Within WC, YNi4Cd (F-43m) is found to have a density of states N(E) averaged over approximately E_F ± 0.2 eV of 0.760 states/eV per atom.